[optB86b-vdW] ordered Hg0.8Mg0.2S0.8Te0.2 in Imm2 (remark: doubtful: it includes the strain energy of another functional's geometry): ΔHf = -0.42 eV/atom
[PET-OMat-S (machine-learned potential)] Al4GaNPAs3 in Cm: ΔHf = -0.48 eV/atom
[BEEF-vdW] Ru2Si in P-62m: ΔHf = -0.32 eV/atom
[r2SCAN meta-GGA] YScZn6 in P4/mmm: ΔHf = -0.31 eV/atom